Computed values

At the HSE06 ΔSCF on r2SCAN+rVV10 geometries level, a surface Hf atom (bonded to 6 O, and to N of the adsorbate; 3.2 Å below the adsorbate-free surface's top heavy atom) beside intact adsorbed NH3 on amorphous HfO2 with 6.7 OH per nm² (coverage 0.84 per nm²) (remark: its lab check passed, but had no case like this; one small patch, and a learned potential made the glass; its calibration, in a metal, may not carry over; less sure for a transition metal in a compound) shows a core-level Hf 4f7/2 binding energy (from the vacuum level of the adsorbate-free surface, calibrated to one measured line) of 20.75 eV.